Cr<sub>2</sub>O<sub>9</sub>Sr<sub>3</sub>Ti (space group P3m1), neutral oxygen monovacancy (next to 2 Cr), supercell of 45 atoms | DFT (r2SCAN) | average DOS within approximately ±0.4 eV of the Fermi level: 0.349 states/eV per atom | net magnetic moment of the simulation cell (spin only): 0.002 Bohr magnetons | highest spin magnetic moment among all atomic sites: 2.242 Bohr magnetons
ordered LaCsSe<sub>0.75</sub>S<sub>0.25</sub>Te (space group R3m) | PET-OMAD-S (machine-learned potential) | E<sub>form</sub>: -1.54 eV per atom
AgSc<sub>2</sub>Zr<sub>2</sub> (space group I4/mmm), neutral zirconium monovacancy, 25-atom supercell, elemental reference states | DFT (r2SCAN) | formation energy E<sub>f</sub>: 2.34 eV
WCoGe2Si2 (space group P4/mmm), neutral Ge vacancy, 24-atom cell, from the pure elements | hybrid DFT (HSE06) (remark: doubtful: it includes the strain energy of another functional's geometry) | formation energy E<sub>f</sub>: -0.54 eV